Simulation summary

[r2SCAN+rVV10] layered hexagonal (held flat) GaN with Zn on 12.5% of the cation sites and Si on 12.5% of the cation sites, stress-free, one quasi-random Ga36Zn6Si6N48 cell (remark: not checked against measurements): energy relative to the wurtzite phase = 464.8 meV per formula unit
[r2SCAN meta-GGA] Mg-doped Al0.75Sc0.25N in the planar-constrained layered hexagonal phase (12.5% cation substitution, compensating vacancies at 4.17% of N sites), fully relaxed, single Al30Sc12Mg6N46 SQS (remark: not checked against measurements): energy relative to the wurtzite phase = 53.9 meV per formula unit
[DFT (PBEsol)] rs-GaN with 18.8% Ge and 6.25% charge-compensating vacancies on the cation sites, fully relaxed, single Ga36Ge9N48 SQS (remark: the same calculation in r2SCAN+rVV10 missed its lab check): energy relative to the wurtzite phase = 636.5 meV per formula unit
[DFT (PBEsol)] ZB AlN:Ti,C (4.17% of cations replaced by Ti, 4.17% of anions by C), fully relaxed, single Al46Ti2C2N46 SQS (remark: not checked against measurements): energy relative to the wurtzite phase = 46.6 meV per formula unit
[HSE06 on r2SCAN+rVV10 geometries] cubic zinc-blende AlN with 16.7% of the cations substituted by Er, fully relaxed, single Al40Er8N48 SQS (remark: not checked against measurements): energy relative to the wurtzite phase = 83.4 meV per formula unit
[DFT-LDA] ZB GaN:Zn (Zn on 18.8% of cation sites, compensating V_N on 6.25% of N sites), fully relaxed, single Ga39Zn9N45 SQS (remark: not checked against measurements): energy relative to the wurtzite phase = 27.0 meV per formula unit
[r2SCAN meta-GGA] layered hexagonal (held flat) AlN with Zn on 16.7% of the cation sites and Zr on 16.7% of the cation sites, stress-free, one quasi-random Al32Zn8Zr8N48 cell (remark: not checked against measurements): energy relative to the wurtzite phase = 177.4 meV per formula unit
[r2SCAN+rVV10] layered hexagonal (held flat) Al0.75Sc0.25N with Mg on 4.17% of the cation sites and O on 4.17% of the anion sites, stress-free, one quasi-random Al34Sc12Mg2N46O2 cell (remark: not checked against measurements): energy relative to the wurtzite phase = 108.7 meV per formula unit
[r2SCAN+rVV10] rs-AlN with 25 cation% Ca and 25 cation% Ti, fully relaxed, single Al24Ca12Ti12N48 SQS (remark: this method missed its lab check): energy relative to the wurtzite phase = 157.3 meV per formula unit
[HSE06 on r2SCAN+rVV10 geometries] AlN in the flat-layer P6_3/mmc-type hexagonal structure (planarity imposed), with Mg on 12.5% and Mo on 4.17% of cation sites, fully relaxed, single Al40Mg6Mo2N48 SQS (remark: not checked against measurements): energy relative to the wurtzite phase = 130.4 meV per formula unit
[HSE06 on r2SCAN+rVV10 geometries] rock salt AlN with Zn on 6.25% of the cation sites and Mo on 2.08% of the cation sites, stress-free, one quasi-random Al44Zn3MoN48 cell (remark: the same calculation in r2SCAN+rVV10 missed its lab check): energy relative to the wurtzite phase = 309.3 meV per formula unit
[HSE06 on r2SCAN+rVV10 geometries] Lu-substituted Ga0.75Sc0.25N in the layered hexagonal phase, kept flat, with Lu at 16.7% cation-site occupancy, fully relaxed, single Ga28Sc12Lu8N48 SQS (remark: not checked against measurements): energy relative to the wurtzite phase = 163.9 meV per formula unit
[DFT (PBEsol)] rock salt GaN with Er on 8.33% of the cation sites, stress-free, one quasi-random Ga44Er4N48 cell (remark: the same calculation in r2SCAN+rVV10 missed its lab check): energy relative to the wurtzite phase = 713.4 meV per formula unit
[DFT (PBEsol)] cubic zinc-blende AlN with 16.7% of the cations substituted by B, fully relaxed, single Al40B8N48 SQS (remark: not checked against measurements): energy relative to the wurtzite phase = 26.8 meV per formula unit
[DFT (PBEsol)] yttrium-doped GaN, rocksalt phase, doping level 41.7% of cation sites, fully relaxed, single Ga28Y20N48 SQS (remark: the same calculation in r2SCAN+rVV10 missed its lab check): energy relative to the wurtzite phase = 269.4 meV per formula unit
[DFT-LDA] B-substituted AlN in the layered hexagonal phase, kept flat, with B at 20.8% cation-site occupancy, fully relaxed, single Al38B10N48 SQS (remark: not checked against measurements): energy relative to the wurtzite phase = 310.8 meV per formula unit
[DFT-LDA] scandium-doped GaN, rocksalt phase, doping level 25% of cation sites, fully relaxed, single Ga36Sc12N48 SQS (remark: the same calculation in r2SCAN+rVV10 missed its lab check): energy relative to the wurtzite phase = 452.6 meV per formula unit
[r2SCAN meta-GGA] h-BN-like bulk AlN (layers kept flat) with 25 cat.% In filling consecutive basal planes one at a time, relaxed lattice, Al36In12N48 simulation cell (remark: not checked against measurements): energy relative to the wurtzite phase = 393.2 meV per formula unit
[DFT-LDA] layered hexagonal (held flat) GaN with Mg on 16.7% of the cation sites and Hf on 16.7% of the cation sites, stress-free, one quasi-random Ga32Mg8Hf8N48 cell (remark: not checked against measurements): energy relative to the wurtzite phase = 218.6 meV per formula unit
[r2SCAN+rVV10] cubic zinc-blende Al0.75Sc0.25N with 4.17% of the cations substituted by Y, fully relaxed, single Al34Sc12Y2N48 SQS (remark: not checked against measurements): energy relative to the wurtzite phase = 114.8 meV per formula unit
[DFT (PBEsol)] zinc blende Al0.67Sc0.33N with P on 8.33% of the anion sites, fully relaxed, single Al32Sc16P4N44 SQS (remark: not checked against measurements): energy relative to the wurtzite phase = 100.4 meV per formula unit
[r2SCAN meta-GGA] zinc blende Al0.67Sc0.33N with Y on 16.7% of the cation sites, stress-free, one quasi-random Al24Sc16Y8N48 cell (remark: not checked against measurements): energy relative to the wurtzite phase = 153.8 meV per formula unit
[DFT-LDA] zinc blende GaN with Ca on 4.17% of the cation sites and Nb on 2.08% of the cation sites, stress-free, one quasi-random Ga45Ca2NbN48 cell (remark: not checked against measurements): energy relative to the wurtzite phase = 27.5 meV per formula unit
[r2SCAN meta-GGA] GaN in the flat-layer P6_3/mmc-type hexagonal structure (planarity imposed), with Ca on 12.5% and Si on 12.5% of cation sites, fully relaxed, single Ga36Ca6Si6N48 SQS (remark: not checked against measurements): energy relative to the wurtzite phase = 422.1 meV per formula unit